DFT results

Pt2Si [I4/mmm], cleavage on the (001) plane, cut between atomic planes 1.49 Å apart, with Si outermost on one side and Pt on the other | r2SCAN meta-GGA | rigid-body separation energy E_sep at a crack opening of 0.15 Å 0.115 J m⁻² | rigid-body separation energy E_sep at a crack opening of 0.3 Å 0.397 J m⁻² | rigid-body separation energy E_sep at a crack opening of 0.45 Å 0.768 J m⁻² | rigid-body separation energy E_sep at a crack opening of 0.6 Å 1.173 J m⁻² | rigid-body separation energy E_sep at a crack opening of 0.8 Å 1.706 J m⁻² | rigid-body separation energy E_sep at a crack opening of 1.05 Å 2.291 J m⁻²